Computed values

Q: What does r2SCAN+rVV10 give for Ge substituting for Si in Fe2Al3Si [Fd-3m] (1 in 4)?
A: The substitution energy is 1.04 eV.

Q: What does r2SCAN+D3(BJ) give for P replacing Se (site 2 of 2) in W3ReS4Se4 [Pmm2, orthorhombic] (1-in-8 replacement)?
A: The lattice constant a is 3.258 Å, the lattice constant b is 12.40 Å, the lattice constant c is 5.590 Å, the mean distance from the doped site to its 3 nearest neighbours is 2.411 Å and the change in volume per atom is -2.160 %.

Task: estimate the r2SCAN meta-GGA result for a (11$\bar{2}$0)-oriented AlB$_4$Mg surface [P6/mmm] (thickness t = 7.6 Å).
Answer: work function 4.65 eV

Q: What does N12 give for a neutral silicon monovacancy (VSi) in Cr$_3$SiZr$_2$ [P6$_3$/mmc] (36 atoms per supercell)?
A: The density of states within about 0.4 eV of the Fermi level is 1.051 states/eV per atom.

Q: What does DFT (PBEsol) give for Pt$_5$Rh$_6$Ta [Cmmm]?
A: The volume is 14.4 Å³/atom.

Q: What does MS0 give for a sheet of Hf3Se2 [I4/mmm] (1 layer) (remark: doubtful: the average over energy may be far from the value at the Fermi level itself, and can even change the other way)?
A: The density of states within about 0.2 eV of the Fermi level is 0.285 states/eV per atom.

Task: estimate the HSE12s result for a tin atom occupying a gallium lattice site (SnGa) (site 2 of 3) in AuCa$_2$Ga$_4$Pd$_3$ [C222] (1 in every 12 substituted) (remark: doubtful: the cells may differ in a second way, such as a distortion that only some of them made, so their differences needn't come from the stated change).
Answer: density of states within about 0.4 eV of the Fermi level 0.415 states/eV per atom

Task: estimate the HSE12s result for a (010) film of Cu3GeO4 (about 11 Å thick (on the ordered crystal's own axes), with Se for the outermost O) (remark: doubtful: this k-mesh is coarse for a metal).
Answer: work function 5.26 eV

Task: estimate the HSE06 hybrid DFT result for the (010) surface of Al2Cu [P21/m] (8.4 Å film) (remark: doubtful).
Answer: density of states within about 0.2 eV of the Fermi level 0.218 states/eV per atom

Q: What does optPBE-vdW give for a neutral rhodium monovacancy (VRh) in NiRh$_2$Ta [P4/mmm] (32 atoms per supercell)?
A: The density of states within about 0.4 eV of the Fermi level is 0.650 states/eV per atom.

Q: What does HSE06 hybrid DFT give for an aluminum atom occupying a mercury lattice site (AlHg) (site 2 of 3) in CdHg$_3$Te$_5$Zn [C2] (1 in every 9 substituted)?
A: The calculated widest gap near the Fermi level is 0.589 eV and the calculated gap between filled and empty levels is 0.000 eV.

Task: estimate the HSE06 hybrid DFT result for an arsenic atom occupying a phosphorus lattice site (AsP) (site 1 of 2) in Cu$_3$O$_8$P$_2$ [R3] (1 in every 4 substituted) (remark: not the ground state; doubtful).
Answer: calculated widest gap near the Fermi level 3.353 eV

Q: What does DFT (PBEsol) give for a (110)-oriented Ge$_2$In$_4$Sr$_3$ surface [C2/m] (thickness t = 4.3 Å)?
A: The work function is 3.13 eV.

Task: estimate the DFT (PBEsol) result for Rb5CuSb2 [R-3m].
Answer: bulk modulus 15 GPa

Task: estimate the HSE06 hybrid DFT result for a germanium atom occupying a silver lattice site (GeAg) (site 1 of 2) in silver thioarsenate (Ag$_3$AsS$_4$) [Pmn2$_1$] (1 in every 12 substituted).
Answer: calculated widest gap near the Fermi level 1.128 eV and calculated gap between filled and empty levels 0.000 eV

Task: estimate the DFT-LDA result for Hg$_2$S$_3$Zn [P1].
Answer: electron effective mass 0.31 m_e

Q: What does DFT (PBEsol) give for a tin atom occupying a bismuth lattice site (SnBi) in Bi$_4$U$_3$ [I$\bar{4}$3d] (x_Sn = 6.25%)?
A: The density of states within about 0.4 eV of the Fermi level is 2.789 states/eV per atom, the spin polarisation near the Fermi level is 79.52 %, the net spin moment of the cell is 25.37 μB and the largest spin moment on one atom is 2.014 μB.

Q: What does HSE06 hybrid DFT give for a neutral gold monovacancy (VAu) (next to 4 O) in AuO [C2/c] (32-atom simulation cell, O-rich chemical potentials) (remark: doubtful: it includes the strain energy of another functional's geometry)?
A: The formation energy is 2.46 eV.

Task: estimate the r2SCAN+rVV10 result for Sb substituting for Ti in tetragonal PbTiO3 [P4mm] (1 in 8) (remark: doubtful).
Answer: calculated widest gap near the Fermi level 2.304 eV

Task: estimate the MS-B86bl result for Pd$_2$SiY$_2$ [C2/m].
Answer: density of states within about 0.4 eV of the Fermi level 0.613 states/eV per atom

Task: estimate the DFT-LDA result for the (001) surface of Ti2MoGe6 [C222] (13.4 Å film).
Answer: surface energy 1.86 J/m2

Task: estimate the HSEsol result for a (10$\bar{1}$0)-oriented Al$_4$MgSr surface [P6/mmm] (thickness t = 4.0 Å) (remark: doubtful).
Answer: density of states within about 0.2 eV of the Fermi level 0.274 states/eV per atom

Task: estimate the DFT (PBEsol) result for Sc2Mn3Zn4 [Fmmm].
Answer: calculated band gap 0.00 eV

Task: estimate the DFT-LDA result for CN$_4$NbW$_4$ [P3m1].
Answer: density of states within about 0.4 eV of the Fermi level 0.387 states/eV per atom